Within HSE06-D3(BJ)//r²SCAN+rVV10, the reaction O-H* + InMe3 → O-InMe2* + CH4 (first ligand exchange) on hydroxylated monoclinic HfO2(-111), with 2.3 terminal OH, 2.3 bridging OH and 2.3 H2O per nm² (1.31 nm² cell) (remark: r2SCAN+rVV10 missed its lab check on barriers; other bonds change too) is found to have a forward reaction barrier from the adsorbed state of 0.68 eV and a maximum uphill energy along the full pathway through desorption, from any state to any later one of 0.68 eV.
the ligand exchange [Bi(H2O)8]³⁺ + Br⁻ → [BiBr(H2O)7]²⁺ + H2O in water was studied in ωB97M-V/SMD//B3LYP-D4 with no outer waters (remark: this method missed its lab check; the method's mean absolute error on like measurements is 9.3 log units), where its lg K for complex formation at 25 °C equals 8.7 and its standard Gibbs energy of reaction (ΔrG°) at 25 °C equals -49.7 kJ/mol.
Ti_Al–Al_i complex in titanium trialuminide [#139] (lowest such form found, D022 structure) was studied in PBEsol + dilute-defect thermodynamics (remark: not checked against measurements), where its E_f^eff (300 °C, stoichiometric) equals 3.57 eV, its Arrhenius formation energy at 300 °C in Al-rich material (0.2 at.% excess Al) equals 4.52 eV and its Arrhenius formation energy at 300 °C in Ti-rich material (0.2 at.% excess Ti) equals 2.61 eV.
A Zn atom (bonded to 4 O; 2.94 Å from the defect) at an O vacancy with one H 3.8 Å away (charge -1; as H on metal; the missing O was bonded to 3 In and 1 Zn; the metals nearest to the vacant site are Zn at 1.8 Å, In at 1.8 Å, In at 2.2 Å, Zn at 2.9 Å and In at 3.2 Å) in amorphous In-Zn-O with In:Zn = 2:1 was studied in HSE06 on r²SCAN geometries (remark: such values missed their lab check; a learned potential made the glass; it may ionize in a larger cell; metals trap two of the electrons, and in HSE06 such forms are almost never as stable as charge +1), where its ⁶⁷Zn quadrupole coupling C_Q (eQV_zz/h) equals 22.0 MHz.
the reaction NiCp(NO)* → Ni(NO)* + (Cp)* on Ni-terminated δ-Ni2Si(100) (axes b < a < c) precovered with 22.9 Ni per nm² (1.05 nm² cell) was studied in harmonic transition-state theory on rev-vdW-DF2 (remark: this method missed its lab check on clean surfaces' barriers; the saddle has no imaginary mode on a rigid slab; may be too fast, as any rise to the separated fragments isn't counted), where its log10 of the forward rate constant in s⁻¹ at 200 °C equals 11.1, its log10 of the forward rate constant in s⁻¹ at 300 °C equals 11.5, its log10 of the forward rate constant in s⁻¹ at 400 °C equals 11.7 and its log10 of the reactive sticking coefficient at 300 °C equals 0.0.
the oxygen vacancy (V_O) close to the interface of arsenic-terminated In0.5Ga0.5As(001) with Al2O3 (1.3 Å into the amorphous Al2O3 from interface 2, the lower As-terminated (001) face of In0.5Ga0.5As against Al2O3, at a site bonded to 3 Al) was studied in r2SCAN (remark: one site in one model; one charge is only metastable; includes a wider rearrangement of the stack; not converged with the cell's size; a lower structure may be missing; the same calculation in HSE06 missed its lab check), where its Et − Ev (+2/+1), In0.5Ga0.5As equals 0.81 eV.
The (10-11) surface of AlN [P63mc] (wurtzite structure, 18.9 Å slab, relaxed in the 1×1 cell, cut between atomic planes 0.39 Å apart, with Al outermost on both sides, on one of the slab's two faces, for the Al atom 2.08 Å below the outermost atom) was studied in r2SCAN (remark: may depend on the slab's thickness), where its atomic displacement along the outward surface normal from the bulk-truncated position equals 0.00 Å, its lateral atomic relaxation from the bulk-truncated position equals 0.02 Å, its Bader charge equals 2.41 e, its nearest Al–N separation equals 1.877 Å and its atomic magnetic moment equals 0.00 μ_B.
A Mo atom occupying a Si lattice site in 4H-carborundum [#186] (4H polytype, quasi-cubic (k) Si site, charge +1, 1 unpaired electron, no free-carrier scattering, averaged over directions) was studied in HSE06 (partly with r²SCAN force constants) + T-matrix and Boltzmann transport (remark: the same calculation in r2SCAN missed its lab check on dopants that give free carriers; the defect's scattering is probably a little low; leaves out scattering by the defect's spin or reorientation; rough, as it's largely extrapolated to long waves; rough, as its electronic state depends on the k-points; the force constants are rough), where its lattice thermal conductivity (LTC) with 1 × 10^21 defects/cm^3 at T = 300 K equals 59.5 W m⁻¹ K⁻¹.
gaseous Ti(NMe2)3(OSiH3)⁻ (doublet, anion of: tris(dimethylamido)(siloxo)titanium) was studied in ωB97X-D3(BJ), where its Hirshfeld charge on Ti equals 0.45 e, its minimum Hirshfeld charge of any NMe2 ligand equals -0.34 e, its most positive Hirshfeld fragment charge of a dimethylamido (NMe2) ligand equals -0.32 e, its Hirshfeld partial charge on the silyloxy group equals -0.45 e, its Hirshfeld spin density on Ti equals 0.88 and its net Hirshfeld spin per N(CH3)2 fragment equals 0.03.
A complex of an Al atom occupying a Si lattice site and an O atom occupying a N lattice site in beta-trisilicon tetranitride (on the N site with 3 Si neighbours at a mean 1.73 Å, net spin 1 μB at charge -1 and 0 μB at charge -2) was studied in DD-r²SCAN (remark: one charge is never the lowest (negative U); the pair isn't bound at some charges), where its (1-/2-) CTL above the VBM equals 4.89 eV and its (1-/2-) CTL below the CBM equals 2.06 eV.
The band of the Hf-Cl stretch of Cl bonded to Hf (the lower in wavenumber of 2 such; one mode per cell) at the reacting site after the step Ta-O-H* + HfCl4 → Ta-O-HfCl3* + HCl (earlier: TaCl5 binds at O-H and loses Cl as HCl, then H2O replaces the grafted group's Cl with OH, releasing HCl (four times)) on Q³ α-cristobalite SiO2(101) surface (4.9 SiOH nm⁻²) (1.6 nm² cell) was studied in PBEsol (remark: such values missed their lab check in r2SCAN+rVV10; the product may have lower forms; less sure, as it couples to atoms that were held), where its band position (harmonic approximation) equals 305 cm^-1.
CH3C(CH)O_ads on iridium (100) was studied in optB88-vdW//rev-vdW-DF2 (remark: the same calculation in rev-vdW-DF2 missed its lab check), where its ΔEf (vs. CH4(g), H2O(g), H2(g)) equals 1.81 eV.
a Ge dangling bond (backed by two Si and one Ge) near the interface of SiO2 on relaxed Si0.25Ge0.75(001) (0.9 Å into the Si0.25Ge0.75 from interface 1, total charge 0, reaction: Ge-H + H2O → Ge-OH + H2) was studied in r2SCAN (remark: one path at one site in one model; an end point may not be fully relaxed; the reactants have a lower arrangement; the products have a lower arrangement; not checked against measurements), where its ΔE = E_final − E_initial equals 0.84 eV.
Within r²SCAN molecular dynamics, a recoiling Ga atom in GaSb [F-43m] (bonded to 4 Sb, 144-atom cell at 0 K, kicked about 3° off [110], 38° from pointing at a bonded neighbour, on a line that passes 0.2 Å from the Ga atom 4.3 Å ahead, one trajectory after a recoil of 8.29 eV) is found to have a potential energy relative to the perfect crystal at 60.65 fs of 3.41 eV, a potential energy relative to the perfect crystal at 89.26 fs of 4.71 eV, a potential energy relative to the perfect crystal at 128.85 fs of 6.18 eV, a potential energy relative to the perfect crystal at 196.35 fs of 7.14 eV, a potential energy relative to the perfect crystal at 293.85 fs of 6.49 eV and a potential energy relative to the perfect crystal at 436.35 fs of 5.25 eV.
Within r2SCAN, the F-43m ZnTe host with sodium incorporated at 3.12% of the zinc lattice positions (5.6×10²⁰ cm⁻³) (periodic array of neutral dopants, at the undoped r2SCAN+rVV10 lattice, no spin-orbit coupling) (remark: the same calculation in HSE06 missed its lab check) is found to have a computed doping-induced change in the separation of the host-like conduction and valence band edges of -0.008 eV.
Li-Ti co-doped h-BN-like GaN (12.5% Li, 25% Ti of cation sites), constrained to be planar (stress-free, one quasi-random Ga30Ti12Li6N48 cell) was studied in r2SCAN (remark: not checked against measurements), where its energy relative to the wurtzite phase equals 181.6 meV per formula unit.
Within PBEsol on rescaled r²SCAN geometries, a C interstitial in molybdenum mononitride [#62] (C takes a site of N and pushes that atom out, under 1 bar each of CH4 and H2, if no compound forms) (remark: not checked against measurements; the defect's cell may have distorted, which slightly raises its energy) is found to have a log₁₀ solubility of C (C/host atomic ratio) at 100 °C of -54.5, a log₁₀ solubility of C (C/host atomic ratio) at 400 °C of -27.8 and a log₁₀ solubility of C (C/host atomic ratio) at 800 °C of -15.2.
An In atom (bonded to 6 O; 3.92 Å from the defect) at interstitial H (charge -1; as H on metal; nearest metals In at 1.8 Å, Ga at 2.5 Å, Ga at 2.8 Å, Ga at 2.9 Å and Ga at 3.0 Å) in amorphous In-Ga-O with In:Ga = 2:1 was studied in LAK on r²SCAN geometries (remark: such values missed their lab check, which had only other elements; a learned potential made the glass; usually not the lowest form at this charge; includes a lasting rearrangement of the glass), where its ¹¹⁵In nuclear quadrupole coupling constant (C_Q) equals -183 MHz.
Hf migration by the vacancy mechanism in VN [P-6m2] (on V's site, paired with a vacancy of V, rich limits set by the pure elements or spontaneous vacancies, ignoring other compounds) was studied in optB86b-vdW on r²SCAN geometries (remark: the same calculation in r2SCAN missed its lab check; a structure wasn't relaxed in its final electronic state; diffusion in real samples may be far faster), where its diffusion activation energy at the equilibrium vacancy concentration under V-rich conditions equals 6.67 eV and its diffusion activation energy at the equilibrium vacancy concentration under N-rich conditions equals 3.94 eV.
Within HSE06, a Ti atom occupying a B lattice site in cubic boron monoarsenide (net spin 0 μB at charge +1 and 1 μB at charge 0, in a metastable form at charge +1) is found to have a mass-weighted structural difference ΔQ = (Σ mi ΔR_i²)^½ between charge states +1 and 0 of 0.58 amu^½ Å and a max. atomic displacement, +1/0 of 0.02 Å.
amorphous-phase Ru45Al30C25 (melt-quenched, atoms at rest) was studied in r²SCAN + Kubo-Greenwood on PBEsol geometries (remark: this method missed its lab check on glasses; some light atoms bonded to each other; a learned potential made the glass), where its electrical resistivity in the T → 0 limit equals 283 μΩ-cm.
Within LAK on r²SCAN geometries, a Ga atom (bonded to 5 O; to 4 O without the defect; 3.94 Å from the defect) at interstitial H (charge +1; as a hydroxyl; nearest metals Ga at 2.4 Å, Ga at 2.6 Å, Ga at 2.9 Å, Ga at 2.9 Å and In at 3.1 Å) in amorphous In-Ga-O with In:Ga = 1:5 (remark: such values missed their lab check; a learned potential made the glass; includes a lasting rearrangement of the glass; the sign means little, as η is near 1) is found to have a ⁷¹Ga NMR quadrupolar coupling parameter C_Q of 14.2 MHz.
Within ωB97M-V/SMD//B3LYP-D4, aqueous-phase Ge-O bond scission by H3PO4 in the SiGe oxide model cluster Ge(OH)3-OSiH3 (4 further explicit waters, etchant at 1 mol/L, an alternative to the lowest path found, associative path) (remark: this method missed its lab check) is found to have a free energy of activation ΔG_act (25 °C, max. rise from reactants or any prior minimum) of 60.6 kJ/mol.
Within r²SCAN+rVV10, a short-circuited TiN(111)/Hf0.5Zr0.5O2(001)/TiN(111) capacitor with a polar Pca2_1 film and Ti-terminated electrodes (8 cation planes thick, ordered alloy, rock-salt TiN strained to fit the film, abrupt single-domain model, polarization counted from cubic fluorite, with 1 O added for each outermost cation at its top interface, polarized away from the top interface) (remark: the same calculation in HSE06 missed its lab check; the film became distorted at an interface) is found to have an electron Schottky barrier height with polarization pointing toward the interface of 0.37 eV.
Within rev-vdW-DF2, SiH3N(CH3)2* on iPr-amd-precovered Si-terminated CoSi2(111) (1.3 iPr-amd per nm²) (1.49 nm² cell, iPr-amd: N,N'-diisopropylacetamidinate) (remark: it may split as it lands) is found to have a d(N_ads–Si_surf), shortest of 2.13 Å, a d_max(C-N) within the adsorbate of 1.49 Å, a d_N–Si of the adsorbed species of 1.81 Å and a d_max(Si-H) within the adsorbate of 1.50 Å.
Within LAK on r²SCAN geometries, a Zn atom (bonded to 4 O at 1.88 to 2.14 Å) in amorphous Ga-Zn-O with Ga:Zn = 1:5 (defect-free, quenched sample 3) (remark: such values missed their lab check; a learned potential made the glass) is found to have a ⁶⁷Zn quadrupole coupling C_Q (eQV_zz/h) of 27.9 MHz.
Within PBEsol on HSE06 geometries, a Mo atom occupying an Al lattice site in α-aluminum(III) oxide (charge 0, spin 3/2, about C3 symmetry, nucleus: Al with 6 O at 1.84 to 2.02 Å, 2.7 Å from the atom with the most spin) (remark: the isotropic part lacks core polarization) is found to have an isotropic component of the aluminum-27 hyperfine interaction of -1.00 MHz and a b(²⁷Al) = (A∥ − A_iso)/2 of 0.74 MHz.
An Al atom (in C2H5Al; bonded to C, and to 3 Pt of the surface) of reacted AlEt3 (split into C2H5Al (on Pt) and 2 × C2H5 (on Pt)) on bare Pt(111) surface (coverage 0.94 per nm²) was studied in PBEsol ΔSCF on r²SCAN+rVV10 geometries (remark: its lab check passed, but had no case like this; its calibration, in a metal, may not carry over; other products may be lower), where its Al 2p3/2 core-level binding energy (CLBE, Fermi-level reference, aligned to one measured peak) equals 72.34 eV.
Within HSE06 on r²SCAN+rVV10 geometries, Fe-doped layered hexagonal AlN (4.17% of cation sites, layers held flat) (stress-free, one quasi-random Al46Fe2N48 cell) (remark: this method missed its lab check) is found to have a computed bandgap energy (counting any defect levels) of 2.70 eV.
Within r²SCAN ΔSCF, an O atom (neighbours In at 2.11 Å (which has 5 O), In at 2.17 Å (5 O), In at 2.17 Å (6 O), In at 2.18 Å (6 O)) in In-Ga-Zn oxide (amorphous, 10:1:1 metal atomic ratio) (defect-free, quenched sample 6) (remark: not checked against measurements; a learned potential made the glass) is found to have an O 1s XPS binding energy shift vs. the mean over O atoms in the defect-free film of 0.31 eV.
InSb (F-43m) with Te on 6.25% of the Sb sites (9.0×10²⁰ cm⁻³) (periodic array of neutral dopants, at the undoped r2SCAN+rVV10 lattice, no spin-orbit coupling) was studied in HSE06 on r²SCAN geometries (remark: not checked against measurements), where its scattering potential of the dopant for conduction electrons (product of cell volume and r.m.s. matrix element, wave vector change 0.96 Å⁻¹, 0.72 eV from the band edge) equals 41 eV Å³.
Within RPA@PBEsol//r²SCAN+rVV10, the reaction 1/2 Br2(g) → Br(surface) on initially clean InP(110) after adsorption of 4.1 Br atoms per nm² (1.47 nm² cell) (remark: r2SCAN+rVV10 missed its lab check on metals; a rebuilt layer, which a real surface needn't reach) is found to have an average reaction energy from zero to this coverage of -1.62 eV.